Simulation summary

## cesium copper palladium fluoride CsCuPdF5 (#74)
r²SCAN results
NN Cu–F separation: 1.93 Å
NN Pd–F separation: 1.97 Å
NN Cs–F separation: 2.92 Å

## KCuSbI6 (C2)
r2SCAN+U+rVV10 results
NN Cu–I separation: 2.58 Å
NN Sb–I separation: 2.85 Å
NN K–I separation: 3.70 Å

## intermetallic Sc5MgBi3 (#193)
r²SCAN results
NN Sc–Mg separation: 2.97 Å
NN Sc–Bi separation: 3.03 Å
closest Sc–Sc contact distance: 3.07 Å

## calcium niobium oxynitride (#26)
r²SCAN results
NN Nb–N separation: 1.86 Å
NN Nb–O separation: 1.97 Å
NN Ca–O separation: 2.31 Å

## silver plutonium fluoride AgPu2F8 (#2)
r2SCAN+U results
NN Pu–F separation: 2.25 Å
NN Ag–F separation: 2.39 Å

## ZrICl2 (Cmcm)
r2SCAN+rVV10 results
NN Zr–Cl separation: 2.55 Å
NN Zr–I separation: 2.90 Å

## intermetallic La4MgAgZn2 (#166)
r²SCAN results
NN La–Ag separation: 3.20 Å
NN La–Zn separation: 3.21 Å
NN La–Mg separation: 3.35 Å

## intermetallic Sr2Cu2Au (#12)
r²SCAN results
closest Cu–Cu contact distance: 2.40 Å
NN Cu–Au separation: 2.61 Å
NN Sr–Cu separation: 3.14 Å

## intermetallic YbIrSn (#189)
r²SCAN results
NN Ir–Sn separation: 2.75 Å
NN Yb–Ir separation: 2.98 Å

## rubidium cerium niobium oxide Rb3CeNb2O8 (#164)
r2SCAN+U results
NN Nb–O separation: 1.79 Å
NN Ce–O separation: 2.39 Å
NN Rb–O separation: 2.64 Å

## V12Ga3Ge (Pmmm)
r²SCAN results
closest V–V contact distance: 2.33 Å
NN V–Ge separation: 2.64 Å
NN V–Ga separation: 2.65 Å

## calcium rhodium silicide Ca2RhSi3 (#69)
r²SCAN results
NN Rh–Si separation: 2.31 Å
NN Ca–Si separation: 3.16 Å

## sodium calcium bromide Na6CaBr8 (#225)
r2SCAN+rVV10 results
NN Ca–Br separation: 2.88 Å
NN Na–Br separation: 2.95 Å

## thallium plutonium oxide TlPu3O9 (#2)
r2SCAN+U results
NN Pu–O separation: 1.85 Å
NN Tl–O separation: 2.60 Å

## intermetallic CaPtGa (#194)
r²SCAN results
NN Pt–Ga separation: 2.50 Å
NN Ca–Pt separation: 3.17 Å

## intermetallic Ba2Pd6InGa (#148)
r²SCAN results
NN Pd–Ga separation: 2.50 Å
NN Pd–In separation: 2.70 Å
NN Ba–Pd separation: 3.27 Å

## intermetallic ZrNb3Fe8 (#160)
r²SCAN results
closest Fe–Fe contact distance: 2.45 Å
NN Nb–Fe separation: 2.81 Å
NN Zr–Fe separation: 2.88 Å

## Tl4Ca3Cl10 (I4/mmm)
r2SCAN+rVV10 results
NN Ca–Cl separation: 2.64 Å
NN Tl–Cl separation: 2.99 Å

## intermetallic Mg2TiRh4Ga (#123)
r²SCAN results
NN Mg–Rh separation: 2.64 Å
NN Rh–Ga separation: 2.64 Å
NN Ti–Rh separation: 2.64 Å

## potassium magnesium copper hydride K2MgCuH5 (#36)
r²SCAN results
NN Cu–H separation: 1.59 Å
NN Mg–H separation: 1.86 Å
NN K–H separation: 2.59 Å

## C16H28Co2N2O22P4 (P-1)
r2SCAN+rVV10 results
NN H–O separation: 0.97 Å
NN N–H separation: 1.03 Å
NN H–C separation: 1.08 Å
NN C–O separation: 1.25 Å
closest C–C contact distance: 1.37 Å
NN P–O separation: 1.51 Å

## NiPdP (P4/nmm)
r²SCAN results
NN Ni–P separation: 2.26 Å
NN Pd–P separation: 2.31 Å

## BaGe(BO3)2 (R-3)
r²SCAN results
NN B–O separation: 1.38 Å
NN Ge–O separation: 1.89 Å
NN Ba–O separation: 2.71 Å

## intermetallic YCu3Ga2 (#65)
r²SCAN results
closest Cu–Cu contact distance: 2.49 Å
NN Cu–Ga separation: 2.54 Å
NN Y–Cu separation: 2.95 Å